Task: estimate the r2SCAN+rVV10 result for orthorhombic FeVTe4 (Pmn21).
Answer: partial DOS of Fe 3d states at E_F per eV and Fe atom 0.42, partial DOS of V 3d states at E_F per eV and V atom 0.69, partial DOS of Te 5s states at E_F per eV and Te atom 0.007 and partial DOS of Te 5p states at E_F per eV and Te atom 0.27

Task: estimate the r²SCAN result for orthorhombic Sr3Mg3Ag2 (Pnma).
Answer: partial DOS of Sr 4d states at E_F per eV and Sr atom 0.93 and partial DOS of Ag 4d states at E_F per eV and Ag atom 0.031

Task: estimate the r²SCAN result for trigonal Pt3Ag2 (P-3m1).
Answer: partial DOS of Pt 5d states at E_F per eV and Pt atom 0.91 and partial DOS of Ag 4d states at E_F per eV and Ag atom 0.091

Q: What does r²SCAN give for monoclinic Y6GeTe2S3 (C2/m)?
A: The partial DOS of Y 4d states at E_F per eV and Y atom is 0.60, the partial DOS of Ge 4s states at E_F per eV and Ge atom is 0.005, the partial DOS of Ge 4p states at E_F per eV and Ge atom is 0.11, the partial DOS of Te 5s states at E_F per eV and Te atom is 0.003, the partial DOS of Te 5p states at E_F per eV and Te atom is 0.074 and the partial DOS of S 3p states at E_F per eV and S atom is 0.047.

Task: estimate the r²SCAN result for Sr4Pt3Si (Pmm2).
Answer: partial DOS of Sr 4d states at E_F per eV and Sr atom 0.29, partial DOS of Pt 5d states at E_F per eV and Pt atom 0.16 and partial DOS of Si 3p states at E_F per eV and Si atom 0.80

Q: What does r²SCAN give for Mg6Pt2Ga (Immm)?
A: The partial DOS of Pt 5d states at E_F per eV and Pt atom is 0.18, the partial DOS of Ga 4s states at E_F per eV and Ga atom is 0.081 and the partial DOS of Ga 4p states at E_F per eV and Ga atom is 0.68.

Q: What does r²SCAN give for tetragonal Sr2MgPt3As4 (P-4m2)?
A: The partial DOS of Sr 4d states at E_F per eV and Sr atom is 0.14, the partial DOS of Pt 5d states at E_F per eV and Pt atom is 0.24, the partial DOS of As 4s states at E_F per eV and As atom is 0.022 and the partial DOS of As 4p states at E_F per eV and As atom is 0.27.

Q: What does r²SCAN give for tetragonal TiMoGa6 (P4/mmm)?
A: The partial DOS of Ti 3d states at E_F per eV and Ti atom is 1.08, the partial DOS of Mo 4d states at E_F per eV and Mo atom is 1.12, the partial DOS of Ga 4s states at E_F per eV and Ga atom is 0.021 and the partial DOS of Ga 4p states at E_F per eV and Ga atom is 0.11.